Calculated properties

Q: What does B2GP-PLYP-D3(BJ)//ωB97X-D3(BJ) give for the gas-phase dissociative ionization e⁻ + Ru(CNMe) → Ru⁺ + CNMe + 2 e⁻ (CNMe: methyl isocyanide) (remark: not checked against measurements; an atom's spin-orbit lowering may be too small)?
A: The thermochemical threshold at 0 K is 9.15 eV.

Q: What does r2SCAN with spin–orbit coupling give for cubic zirconium trialuminide (remark: not checked against measurements)?
A: The square of the Drude plasma energy, (ħω_p)² is 46.3 eV².

Task: estimate the harmonic transition-state theory on RPBE//rev-vdW-DF2 result for CCCCC* → CCCC* + C* on Mo(321).
Answer: log10 of the rate constant of the forward reaction in s⁻¹ at 200 °C 5.8, log10 of the rate constant of the forward reaction in s⁻¹ at 300 °C 7.1, log10 of the rate constant of the forward reaction in s⁻¹ at 400 °C 8.0 and base-10 logarithm of the per-site reverse rate constant in s⁻¹ at 300 °C and unit coverages 6.5

Q: What does r2SCAN with semicore states give for an O atom (bonded to 2 In and 2 Zn at 1.91 to 2.37 Å) in amorphous 3:1:2 indium-gallium-zinc oxide (defect-free, quenched sample 2) (remark: such values missed their lab check; a learned potential made the glass)?
A: The ¹⁷O quadrupole coupling constant (C_Q) is -2.42 MHz.